Calculated properties

- FeGaMn [Pnma, #62]: DFT (r2SCAN) smallest cell that fits Si(001) within 2% 148 Å², strain at the best simple match to Si(001) 6.4 %
- NdOCl(001)/Si(100) stack, fit 4: r2SCAN+rVV10 work of separation 0.312 J/m², shortest distance across 2.50 Å, interface dipole -0.301 eV
- orthorhombic CsPbBr3(010)/CdSnP2(100) stack: r2SCAN+rVV10 work of separation 0.416 J/m², shortest distance across 2.72 Å, interface dipole -0.0240 eV
- PtSi/SiGe(110) Schottky junction: DFT (r2SCAN) interface energy 0.861 J/m²
- Cu2CdGeTe4(103)/rhombohedral MoS2(0001) stack: r2SCAN+rVV10 work of separation 0.251 J/m², shortest distance across 2.28 Å, interface dipole 0.0724 eV
- CaMg2As2(0001)/Sb2Te3(0001) stack: r2SCAN+rVV10 work of separation 0.483 J/m², shortest distance across 2.96 Å, interface dipole -0.453 eV
- TiRe(111)/BaMg2As2(0001) stack: r2SCAN+rVV10 shortest distance across 2.63 Å, interface dipole 1.51 eV
- TiN(100) deposited on RuSe2(100): r2SCAN+rVV10 with HSE06 band edges (remark: this method failed a lab check: a barrier's change between two metals on one substrate) electron barrier 0.300 eV, hole barrier 0.927 eV
- Ti5Ge3/InGaAs2(001) Schottky junction: r2SCAN with HSE06 band edges (remark: this method failed a lab check: a barrier's change between two contacts on one III–V crystal; this method failed a lab check: a barrier's change between two nitrides or other such compounds on Si or Ge) electron barrier 0.0688 eV, hole barrier 0.450 eV
- Te3SeO8(001)/Ge(110) stack: r2SCAN+rVV10 work of separation 0.224 J/m², shortest distance across 2.01 Å, interface dipole -1.16 eV
- ZnCN2(110)/GaAs(110) stack: r2SCAN+rVV10 work of separation 0.432 J/m², shortest distance across 2.06 Å, interface dipole 0.121 eV
- YSi on Ge(111): r2SCAN with HSE06 band edges electron barrier 0.433 eV, hole barrier 0.220 eV
- SiW [P4/nmm, #129]: DFT (r2SCAN) energy of formation -0.23 eV per atom
- AuI(001)/TiO2(100) [P4_2/mnm] heterojunction: r2SCAN+rVV10 with HSE06 band edges valence offset (film less substrate) 2.87 eV, conduction offset (film less substrate) 1.60 eV
- BaSe3(100)/tetragonal BaTiO3(110) stack: r2SCAN+rVV10 work of separation 0.985 J/m², shortest distance across 2.61 Å, interface dipole 0.855 eV
- HfO6Si2 [C2/c, #15], partner: Ag(111), face: (1 1 0): r2SCAN+rVV10 work of adhesion to Ag(111) by r2SCAN+rVV10 0.62 J/m², wetting ratio with Ag(111) by r2SCAN+rVV10 0.26, energy of the interface with Ag(111) by r2SCAN+rVV10 1.73 J/m²
- TaN on Ge(110): r2SCAN with HSE06 band edges (remark: this method failed a lab check: a barrier's change between two nitrides or other such compounds on Si or Ge) electron barrier 0.745 eV, hole barrier -0.0921 eV [observed: TaN on Ge: Schottky barrier for electrons = 0.22 eV (n-type, sputtered nitride with 54.2% N)]
- ThN(100) deposited on cubic ZnS(110): r2SCAN+rVV10 with HSE06 band edges (remark: this method failed a lab check: a barrier's change between two metals on one substrate) electron barrier 1.21 eV, hole barrier 2.20 eV
- P2O5(100)/GaF3(10-14) stack: r2SCAN+rVV10 work of separation 0.630 J/m², shortest distance across 1.97 Å, interface dipole -1.34 eV
- Ta6S(10-1)/monoclinic HfZrO4(001) [ferroelectric hafnia (100)] stack: r2SCAN+rVV10 (remark: this method failed a lab check: work of separation) work of separation 2.31 J/m²
- CoCr2O4(100)/ZnCr2O4(100) stack: r2SCAN+rVV10 work of separation 5.93 J/m², shortest distance across 1.98 Å, interface dipole -0.648 eV
- BaZnO2(0001)/Cu3AsS4(110) stack: r2SCAN+rVV10 work of separation 0.870 J/m², shortest distance across 1.89 Å, interface dipole -1.13 eV
- Cs2Se3(110)/GaAs(111)B stack, fit 2: r2SCAN+rVV10 work of separation 0.740 J/m², shortest distance across 2.35 Å, interface dipole -1.43 eV
- TiAl(101) deposited on KBrO3(11-20): r2SCAN+rVV10 with HSE06 band edges (remark: this method failed a lab check: a barrier's change between two metals on one substrate) electron barrier 2.19 eV, hole barrier 2.60 eV
- Li3TaO4(001)/hexagonal MoTe2(0001) heterojunction: r2SCAN+rVV10 with HSE06 band edges valence offset (film less substrate) -2.27 eV, conduction offset (film less substrate) 2.68 eV
- MoO3(100)/cubic C(110) stack: r2SCAN+rVV10 shortest distance across 1.39 Å
- MoO3(100)/LaCuO2(01-12) heterojunction: r2SCAN+rVV10 with HSE06 band edges valence offset (film less substrate) -2.30 eV, conduction offset (film less substrate) -2.92 eV
- P3121 B2O3(01-11) on P212121 GeF2(011): r2SCAN+rVV10 work of separation 0.261 J/m², shortest distance across 1.40 Å, interface dipole 0.320 eV
- KO(110)/PrScO3(100) stack, fit 2: r2SCAN+rVV10 work of separation 0.850 J/m², shortest distance across 2.19 Å, interface dipole -2.43 eV
- Co2Al9(001)/YCu5(0001) stack: r2SCAN+rVV10 shortest distance across 2.32 Å
- Im-3m Na(110) on P-62m Pt2Ge(10-10): r2SCAN+rVV10 work of separation 1.86 J/m², shortest distance across 2.86 Å, contact potential -2.11 eV
- O6Sc2Te [P321, #150]: DFT (r2SCAN) shear modulus 73 GPa, Young's modulus 191 GPa